compound & space group & functional & wavelength (dip in reflectance) [nm] & reflectance (dip in reflectance) [%] \\
\hline
Cu$_2$EuGe$_2$ & I4/mmm, No. 139 & r2SCAN meta-GGA & 670 & 42 \\
AuPd$_5$Sc$_4$ & C2/m, No. 12 & r2SCAN meta-GGA & 420 & 36 \\
Cu$_3$NiCa$_2$Sb$_4$ & P$\bar{4}$m2, No. 115 & r2SCAN meta-GGA & 630 & 37 \\
Rh$_2$Sr$_2$Br & P6$_3$/mmc, No. 194 & r²SCAN+rVV10 & 400 & 36 \\
Nb$_3$AsSe$_3$ & P6$_3$/m, No. 176 & r2SCAN meta-GGA & 390 & 31 \\
Nb2Co2Ir & P4/mbm & r2SCAN meta-GGA & 520 & 54 \\
LaMg2PtAu & I4mm & r2SCAN meta-GGA & 690 & 60 \\
NdCuGa3 & I4mm & r2SCAN meta-GGA & 700 & 55 \\
AuCuCa$_2$ & Amm2, No. 38 & r2SCAN meta-GGA & 630 & 54 \\
MoZrHf & I4mm, No. 107 & r2SCAN meta-GGA & 600 & 47 \\
In$_3$ZnPt$_2$La$_3$ & P$\bar{6}$2m, No. 189 & r2SCAN meta-GGA & 430 & 46 \\
Hf$_4$C$_2$PS & P$\bar{6}$m2, No. 187 & r2SCAN meta-GGA & 490 & 36 \\